Si-doped BP (F-43m, 6.25% of B sites substituted, 2.7×10²¹ cm⁻³), neutral dopants arranged periodically, fixed undoped r2SCAN cell, without spin-orbit interaction | LAK on r2SCAN geometries (remark: not checked against measurements) | band velocity relative to the undoped band's (corrected for the array's band folding, at the Fermi surface) 0.99 | spectral weight kept by the unfolded band (at the Fermi surface) 97 % | share of the band on Si (at the Fermi surface) 5.7 % | share of the band on the replaced atom before doping (at the Fermi surface) 2.3 %
an O vacancy near the interface of HfSiO4 on Si(001), 1.2 Å into the amorphous HfSiO4 from interface 2, the lower (001) face of Si against HfSiO4, at a site bonded to 1 Hf + 1 Si | hybrid DFT (HSE06) (remark: one site in one model; shallow levels aren't counted) | stable charge across the gap of Si 0.00 e
amorphous GaZnO_x (Ga/Zn = 2/1), O atom (neighbours Ga at 1.81 Å (which has 4 O), Ga at 1.86 Å (4 O), Zn at 1.99 Å (4 O)), non-defective cell, melt-quench realization 6 | HSE06 ΔSCF on r2SCAN geometries (remark: not checked against measurements; a learned potential made the glass) | core-level O 1s binding-energy shift (relative to its element's mean in the defect-free film) 0.22 eV
α-quartz SiO₂(101̄0) with 7.6 vicinal silanols per nm², C atom (in C2H6Al; bonded to 3 H and Al; one of 2 alike) of the adsorbed product of the step O-H* + AlMe3 → O-AlMe2* + CH4, coverage = 0.76/nm2 | HSE06 ΔSCF on r2SCAN+rVV10 geometries (remark: its lab check passed, but had no case like this; the product may have lower forms) | core-level C 1s binding energy (from the vacuum level of the adsorbate-free surface, calibrated to one measured line) 288.61 eV
glassy TiSi₂O₆, one H2O molecule, at one cell's bottleneck, in a ring of 4 Ti, 5 Si and 9 O atoms, centred 1.92 Å from the nearest atom of the undisturbed glass, closest contact H to O 2.21 Å, at the transition state | r2SCAN+rVV10 (remark: a learned potential made the glass; a lower path may be missing) | harmonic wavenumber of the guest with the glass held still (7th highest mode) 300 cm-1 | harmonic wavenumber of the guest with the glass held still (8th highest mode) 200 cm-1
hydroxylated hexagonal La2O3(0001), with 10.0 OH per nm², O atom (in C4H13N2OTi; bonded to H and Ti; accepting an H bond from O) of the adsorbed product of the step O-Ti(NMe2)3* + H2O → O-Ti(NMe2)2(OH)* + HNMe2 (earlier: Ti(NMe2)4 binds at O-H and loses NMe2 as HNMe2), coverage 0.83 per nm² | r2SCAN on r2SCAN+rVV10 geometries (remark: one of several forms of this termination; the surface is metastable, as it has a lower form; the product may have lower forms) | Bader charge of O (ground state) -1.27 e
aqueous cleavage of the Si-B bond of SiF3-BH3⁻ (a cluster model of boron-doped silicon) by HF, associative attack at 1 molar etchant, with 3 more water molecules included explicitly | PBE0-D3(BJ)/SMD//B3LYP-D4 (remark: this method missed its lab check; in ωB97M-V/SMD it lies below a neighboring minimum, so is no barrier from that side) | Gibbs energy of the first transition state relative to the separated reactants (Si-F forms and H transfer, 25 °C) 77.7 kJ/mol
Au adatom on single-layer 1T-ZrS₂ | r2SCAN+rVV10 (remark: this method missed its lab check on barriers; may depend on the cell and k-mesh) | hopping diffusion barrier in the easiest direction 0.268 eV
Al(CH₃)₂Cl* dissociation to Al(CH₃)₂* and Cl* on the Al/Ir-terminated IrAl(110) surface at a preadsorbed PF₃ coverage of 2.9 nm⁻², supercell area of 1.02 nm² | harmonic transition-state theory on rev-vdW-DF2 (remark: this method missed its lab check on clean surfaces' barriers; no saddle was found on the path; may be too fast, as any rise to the separated fragments isn't counted) | log10 of the reaction probability per collision from the gas (300 °C, if the layer doesn't block it) 0.0
anatase TiO₂(001) hydroxylated to 4.7 terminal OH groups/nm², C atom (bonded to H, 2 C and Hf; one of 5 alike) of intact adsorbed HfCp(NMe2)3, coverage = 0.78/nm2 | r2SCAN on r2SCAN+rVV10 geometries (remark: the real surface's full reconstruction is left out; at best metastable, as a reacted form is lower) | Bader charge of C (ground state) -0.16 e | Bader charge of C (with the core hole, counting its charge) -1.28 e | adsorbate's gain of Bader electrons with the core hole (which overstates the charge transfer) 0.10 | range of the initial-state C 1s shifts over the like atoms (highest less lowest) 0.17 eV
antiparallel bilayer of GaSe-type GaTe with its upper layer shifted 5/12 of the cell's long diagonal from AbbA AccA stacking, sites lettered from the bottom, anions in capitals, AbbA BaaB is at 1/3 | r2SCAN+rVV10 (remark: not checked against measurements) | energy relative to AbbA BaaB stacking 9.86 meV per unit cell | interlayer spacing between the facing atomic planes 3.639 Å
F at the Σ9 (114)[1-10] symmetric tilt grain boundary in fcc Ir, substituting for Ir, 3.19 solute atoms per nm² | r2SCAN + Landauer transport (remark: this method missed its lab check on pure metals' clean boundaries; a lower structure may exist; may not be converged) | specific resistance added to the clean boundary's 0.179 fΩ m² | specific resistance 0.729 fΩ m² | mean electron reflection probability 59.9 % | Landauer conductance per area 0.8220 ×10¹⁵ S/m²
ferroelectric orthorhombic HfO₂, C_{O}-Ta_{Hf} complex, charge -3, at a 4-fold site of O, C1 symmetry, local vibrational mode: the only one, mainly a stretch of Ta-C | DFT (r2SCAN) (remark: its lab check passed, but had no case like this) | isotope shift of the harmonic wavenumber (¹³C in place of ¹²C at the defect's C) -28.4 cm-1
amorphous In-Ga oxide (In:Ga = 1:5), O atom (bonded to 2 In and 1 Ga; 3.92 Å from the defect) at an O vacancy (charge +2; the missing O was bonded to 2 In and 2 Ga; nearest metals Ga at 1.7 Å, Ga at 2.2 Å, In at 2.5 Å, In at 2.9 Å and Ga at 3.1 Å) | HSE06 on r2SCAN geometries (remark: such values missed their lab check; a learned potential made the glass; includes a lasting rearrangement of the glass) | quadrupole coupling C_Q of ¹⁷O 4.18 MHz
gaseous Si(OMe)3(dmp), name: (3-dimethylaminopropyl)trimethoxysilane | binary-encounter-Bethe (BEB) theory on Hartree-Fock orbitals with an ωB97M-V threshold (remark: this method missed its lab check) | peak total electron-impact ionization cross section 30.6 Å²
diffusion of the Mo self-interstitial along the coincidence interface of tetragonal MoSi2(110) with Ti-terminated TiN(111), matched at 4:9 surface cells, rotated by 0.1°, TiN strained by 0.9% and 0.6% | RPBE (remark: the same calculation in r2SCAN missed its lab check; an idealized interface; may depend on the cell's width; the defect's lowest form includes an antisite, and might come apart; a path might leave an antisite behind) | migration barrier (along [-111]) 1.92 eV | migration barrier (in the plane, perpendicular to [-111]) 1.92 eV | migration barrier in the easiest direction minus the bulk's 0.66 eV | migration barrier in the easiest direction minus the bulk's, plus the segregation energy -1.99 eV
O_i near the a-Al₂O₃/1L-MoS₂ interface, 0.2 Å into the monolayer MoS2 from interface 1, bonded to 1 S at charge 0, bonded to 1 Al + 1 S at charge -2 | HSE06+D3(BJ) (remark: one site in one model; one charge is only metastable; includes a wider rearrangement of the stack; the defect moves or rebonds away from this site; not converged with the cell's size; this method missed its lab check) | transition level above valence band of amorphous Al2O3 (0/-2) 2.81 eV | transition level below conduction band of amorphous Al2O3 (0/-2) 2.63 eV
bare Ag(111), ordered monolayer of the carboxylic acid C12H22O2 (R-COOH → RCOO* + ½ H2, R = undec-10-enyl), 3.97 molecules per nm², 2 per cell | BEEF-vdW on rev-vdW-DF2 geometries (remark: this kind of calculation missed its lab check; such changes were mostly too negative) | change in work function on coating 0.37 eV
interstitial H in amorphous In2O3 (in cells of 150 atoms), charge state -1, H forms a hydroxyl on an O with three In neighbours (2.31, 2.31, 2.32 Å), nearest other O 1.61 Å from H | DFT (r2SCAN) (remark: a learned potential made the glass; this method's wavenumbers just missed their lab check) | harmonic O-H stretch wavenumber 2823 cm-1 | O-H bond length 1.010 Å | Bader charge of H 0.60 e
amorphous 3:2:1 indium-gallium-zinc oxide, O atom (bonded to 3 In and 1 Zn at 2.11 to 2.37 Å), non-defective cell, melt-quench realization 4 | DFT (r2SCAN) (remark: such values missed their lab check; a learned potential made the glass) | quadrupole coupling C_Q of ¹⁷O 5.32 MHz | field-gradient asymmetry η 0.16
ferroelectric LiNbO₃ (R3c), Ca_{Nb} defect | DD-RSH-CAM (remark: this charge state isn't settled) | distance from the Ca atom to its nearest neighbour, O (charge +3) 2.18 Å | displacement of the Ca atom from the lattice site (charge +3) 0.25 Å | distance from the Ca atom to its nearest neighbour, O (charge +1) 2.20 Å | displacement of the Ca atom from the lattice site (charge +1) 0.17 Å | distance from the Ca atom to its nearest neighbour, O (charge -3) 2.20 Å | displacement of the Ca atom from the lattice site (charge -3) 0.05 Å
amorphous HfO2 on monolayer WS2, W atom (bonded to 5 S at 2.37 to 2.42 Å; 2.4 Å from the defect's centre; 3.0 Å into the monolayer WS2 from the other interface) at an S vacancy (charge -1; spin moment 1 μB; 1.5 Å into the monolayer WS2 from the interface) in a stack | r2SCAN ΔSCF on HSE06+D3(BJ) geometries (remark: atoms' shifts narrowly missed their lab check; one small model of the interface; the mean of any spin-split line) | core-level W 4f binding-energy shift (relative to the mean line inside the monolayer WS2 without the defect) -0.85 eV
polar orthorhombic ZrO₂ (space group Pca2_1) with 6.25% of the cations replaced by Ge and 6.25% by Sn, no applied stress, one SQS realization with cell contents Zr₂₈Ge₂Sn₂O₆₄ | r2SCAN+rVV10 | effective coordination number of Ge 5.6 | mean bond length of Ge 1.917 Å | effective coordination number of Zr 6.4 | mean bond length of Zr 2.131 Å | effective coordination number of Sn 6.0 | mean bond length of Sn 2.078 Å
amorphous GaZnO_x (Ga/Zn = 5/1), Ga atom (bonded to 5 O; 3.89 Å from the defect) at an O vacancy (charge 0; the missing O was bonded to 2 Ga and 1 Zn; nearest metals Ga at 1.6 Å, Ga at 1.7 Å, Zn at 2.6 Å, Ga at 3.0 Å and Ga at 3.3 Å) | LAK on r2SCAN geometries (remark: such values missed their lab check; a learned potential made the glass) | quadrupole coupling C_Q of ⁷¹Ga -5.8 MHz